Within DFT (r2SCAN), rock-salt InAs (at 4 GPa) is found to have a DOS within ~0.2 eV of E_F of 0.508 states/eV per atom and an average electron speed at the Fermi level of 8.234 10⁵ m/s.